First-principles data

At the r2SCAN level, Fe4Zn5 [I4/mmm] shows a formation energy of -0.01 eV/atom. According to r2SCAN, CaMg3O4 [Pm-3m] has a formation energy of -2.88 eV/atom. According to r2SCAN, Nd2MnGa6 [Fm-3m] has a formation energy of -0.62 eV/atom. At the r2SCAN+U level, Ca5MnO6 [C2/m] shows a formation energy of -3.06 eV/atom. At the r2SCAN level, Ta2NbAu2 [I4/mmm] shows a formation energy of -0.18 eV/atom. According to r2SCAN, Zr3InC4 [Pm-3m] has a formation energy of -0.29 eV/atom. According to r2SCAN, Sr2Au6Zn3 [R-3c] has a formation energy of -0.59 eV/atom. At the r2SCAN level, Sc6Sb5Te [P4/mmm] shows a formation energy of -1.17 eV/atom. At the PBEsol level, rhodarsenide (Rh2As) shows a formation energy of -0.40 eV/atom. At the r2SCAN level, Hf2Pd [I4/mcm] shows a formation energy of -0.45 eV/atom. At the HSE06+D3 level, Bi2Se3 (bismuth selenide) [R-3m] shows a formation energy of -0.42 eV/atom. In experiments on it, the formation enthalpy is -145.5 kJ/mol (298.15 K, selected average of experimental determinations). At the r2SCAN+rVV10 level, Bi3VO7 [P-1] shows a formation energy of -1.80 eV/atom. At the r2SCAN+rVV10 level, Rb3ZrS3 [C2/m] shows a formation energy of -1.52 eV/atom. According to r2SCAN, La6TcO12 [R-3] has a formation energy of -3.28 eV/atom. According to r2SCAN+rVV10, Ni2In-type calcium fluoride has a formation energy of -4.11 eV/atom. In the lab, CaF2 (fluorite, Fm-3m) shows a formation enthalpy of -1219.6 kJ/mol (298.15 K). According to r2SCAN, A15 W3Si [Pm-3n] has a formation energy of -0.05 eV/atom. According to optB86b-vdW, LiOH·H2O [C2/m] has a formation energy of -1.35 eV/atom. As measured, it has a formation enthalpy of -188.77 kcal/mol for LiOH(H2O) (single crystal, 298 K). According to optB86b-vdW, BaNiS2 [P4/nmm] has a formation energy of -1.33 eV/atom. According to HSE06, ordered Mg0.5Hg0.25Zn0.25S [I-42m] has a formation energy of -1.08 eV/atom. According to r2SCAN, CuIn3Se5 [P1] has a formation energy of -0.63 eV/atom. At the r2SCAN level, ordered GaSb0.5P0.5 [I-42d] shows a formation energy of -0.34 eV/atom. According to r2SCAN+U, perovskite manganese titanate has a formation energy of -2.79 eV/atom. As measured, MnTiO3 (pyrophanite, R-3) has a formation enthalpy of -1358.6 kJ/mol (298.15 K). At the r2SCAN+rVV10 level, BaGdCl5 [C2/c] shows a formation energy of -2.85 eV/atom. According to r2SCAN, DyGaO3 (dysprosium orthogallate) [Pnma] has a formation energy of -3.01 eV/atom.